[r2SCAN meta-GGA] Mg2SnGeO6 [Cm], +1.6% biaxial strain in the (100) plane: calculated E_gap = 0.79 eV
[B3LYP] Br6Cs3P [Fm-3m]: calculated E_gap = 3.77 eV
[DFT (PBE)] ordered Na3OBr0.5I0.5 [P4/mmm], +0.5% biaxial strain in the (100) plane: calculated E_gap = 1.90 eV
[r2SCAN meta-GGA] SnWO5 [I4mm]: calculated E_gap = 2.59 eV
[DFT-LDA] scheelite-type potassium pertechnetate [I41/a], at 3 GPa: calculated E_gap = 3.21 eV
[r2SCAN meta-GGA] In2AlAs3 [Imm2]: calculated E_gap = 0.81 eV
[HSE06 hybrid DFT] ordered Sc0.75Ga0.25N [Pm]: calculated E_gap = 2.29 eV
[GLLB-SC] NbO10Ta2V [Pm], at 3 GPa: calculated E_gap = 2.90 eV
[DFT (PBEsol)] Ta3NbC4 [C2/m]: calculated E_gap = 0.00 eV
[DFT (PBE)] AlPtW6 [Pm-3], +1.5% biaxial strain in the (001) plane: calculated E_gap = 0.00 eV
[HSE06@PBE] potassium aluminum molybdate (KAlMo2O8) [P-3m1], +1.2% biaxial strain in the (0001) plane: calculated E_gap = 5.65 eV
[PBEsol0] ordered BeSe0.75S0.25 [P-43m]: calculated E_gap = 4.06 eV